## Y2Al4InGaN8 in C2/m
PBEsol results
density: 5.758 g/cm³
mean distance to the nearest neighbour: 2.112 Å
lattice constant a: 10.57 Å
lattice constant b: 6.239 Å
lattice constant c: 6.206 Å
β of the conventional cell: 124.9 °

## Ge3C in P3m1, neutral Ge-on-C antisite (site 1 of 2), 32-atom cell, Ge-rich
PET-OMat-S (machine-learned potential) results
defect formation energy: 0.93 eV

## ordered Ga0.5Al0.5N, (110) slab, about 10 Å thick ({100} on the underlying cubic axes), with Y for the outermost Al
PBEsol results
ionization energy: 4.71 eV

## BN in Fmm2
LDA results
remark: doubtful: it includes the strain energy of another functional's geometry
energy of formation: -1.50 eV/atom
measured: BN (phase not stated): formation enthalpy -254.4 kJ/mol (298 K)

## Cu(001) in Fm-3m, 7.2 Å film
PBE results
surface energy: 1.45 J/m2
measured: Cu (fcc, Fm-3m): mean surface energy 1.7 J/m²

## ordered Sn0.5Ge0.5(110) in F-43m, 11.0 Å film, hydrogen-capped
PBEsol results
ionization energy: 4.46 eV

## PtS(101) in P4_2/mmc, 12.1 Å film
HSE06@PBE results
theoretical smallest direct gap: 1.592 eV
measured: bulk PtS (P42/mmc): optical gap 0.8 eV (300 K, direct)

## BeCdSSe(11-20) in R3m, 5.8 Å film
TPSS results
ionization energy: 6.03 eV